Calculated properties

## solid-phase Fe(C$_{7}$H$_{4}$F$_{6}$P)$_{2}$, molecular crystal, space group C2/c, 2 formula units per primitive cell
rev-vdW-DF2 results
remark: this method missed its lab check on differences between like compounds
change in zero-point vibrational energy (ZPVE) upon sublimation: -2.3 kJ mol⁻¹

## HfO$_{2}$ (polar orthorhombic, No. 29) doped with Ba and W on 6.25% and 6.25% of the cation sites respectively, stress-free, one quasi-random Hf28Ba2W2O64 cell, lowest unconstrained path found for polarization reversal in 32 formula units
LDA results
remark: not checked against measurements; the path passes a structure below both polar states; the saddle is unconfirmed
transition-state energy for polarization switching, relative to the initial polar state: 13.3 meV per formula unit

## diamond-cubic Ge [No. 227], pair made of F in an interstitial position and a monovacancy, at the measured lattice, charge -1, spin 1, about Cs symmetry, nucleus: F with 1 Ge at 1.81 Å, part of the defect, 2.73 Å from the atom with the most spin
HSE06 results
remark: the ground state is unsure; probably depends on the cell's size
N↑ − N↓ in the atom's Voronoi cell: 0.055 electrons
integrated s spin density inside the atomic PAW sphere: 0.001 electrons
p-orbital spin population in the atom's PAW sphere: 0.021 electrons

## ZnTe (zinc telluride) [No. 216], Be substitutional on Zn, with the pure elements as reservoirs
r²SCAN+rVV10 with HSE06 band edges results
remark: not checked against measurements
ΔH$_{f}$ (E$_{F}$ = E$_{VBM}$ + E$_{g}$/2): 0.26 eV
ground-state defect charge for E$_{F}$ − E$_{V}$ = E$_{g}$/2: 0.00 e

## Ru/o-HfO$_{2}$/Ru stack in short circuit ((111)-oriented Pca2_1 film, (0001)-oriented metal), 6 cation planes thick, hcp Ru strained to fit the film, abrupt single-domain model, polarization counted from cubic fluorite, with 1/2 O removed and 1/2 N added for each outermost cation at its top interface, at the bottom electrode
RPBE on r²SCAN+rVV10 geometries results
remark: the same calculation in r2SCAN+rVV10 missed its lab check; includes any change in the interface's bonding
change in electron Schottky barrier height on polarization reversal (P away from minus toward the electrode): -0.27 eV

## the gas-phase dissociative ionization e⁻ + Ti(CH2Ph)Cl3 → TiCl3 + CH2Ph⁺ + 2 e⁻
r²SCAN-D4//ωB97X-D3(BJ) results
remark: not checked against measurements
thermochemical onset at 0 K: 9.27 eV

## the aqueous cleavage of the Si-H bond of Si(SiH3)3-H (a cluster model of silicon) by F⁻, no further explicit waters, etchant at 1 mol/L, associative path
DLPNO-CCSD(T)/CBS//B3LYP-D4 plus ωB97M-V/SMD solvation results
remark: this method missed its lab check; the change with temperature is unreliable; rough, as its top isn't a saddle; with so few waters the barrier may be far off
common logarithm of the transition-state theory (TST) rate per bond per second in 1 molar etchant at 80 °C: -0.8

## hexagonal GaN, pair made of a native N interstitial and an Al substitutional on Ga, charge +2, C1 symmetry, local vibrational mode: the 5th highest of 8, in a phonon gap
r2SCAN results
remark: its lab check passed, but had no case like this
mode frequency (harmonic): 469 cm-1
harmonic wavenumber after ¹⁴N → ¹⁵N isotopic substitution at the defect N atom: 466 cm-1

## reaction TiCpCl3(g) + 7/6 Si3H8(g) → TiSi2(s) + 3/2 SiCl2(g) + 5/2 C2H4(g) + 13/6 H2(g)
optB88-vdW//rev-vdW-DF2 results
remark: this method missed its lab check, putting depositions too far uphill
ΔE$_{el}$ for the reaction: 2.59 eV
reaction Gibbs energy at 200 °C with all gaseous species at partial pressures of 1 bar: 0.21 eV
reaction Gibbs energy at 300 °C with all gaseous species at partial pressures of 1 bar: -0.29 eV
reaction Gibbs energy at 400 °C with all gaseous species at partial pressures of 1 bar: -0.79 eV

## SnS$_{2}$(1L)/In$_{2}$Te$_{3}$(1L) stack (polar In$_{2}$Te$_{3}$, α-In$_{2}$Se$_{3}$ prototype), 2×2 on √3×√3 cells, rotated by 30°, the polar layer strained to fit, the polar layer's dipole towards SnS2, which lies on its fourfold side
rev-vdW-DF2 results
remark: not checked against measurements; rough, as the gap is nearly or fully closed
E$_{v}$ vs. top-surface vacuum level: -5.456 eV
E$_{C}$ − E$_{vac}$,top: -5.536 eV

## wurtzite GaN with Li on 4.17% of the cation sites and Ta on 4.17% of the cation sites, stress-free, one quasi-random Ga44Li2Ta2N48 cell, single domain
r2SCAN results
remark: the same calculation in r2SCAN+rVV10 missed its lab check
piezoelectric modulus d$_{33}$: 3.0 pm/V
piezoelectric modulus d$_{31}$: -1.4 pm/V
piezoelectric modulus d$_{15}$: -2.8 pm/V
d$_{33}$,f of a substrate-clamped film along the c axis: 2.24 pm/V

## the reaction Hf(CH2)* → Hf* + CH2* on Si-terminated HfSi(210) (axes b < c < a)
rev-vdW-DF2 results
remark: this method missed its lab check
energy barrier for the surface reaction from the adsorbed initial state: 0.87 eV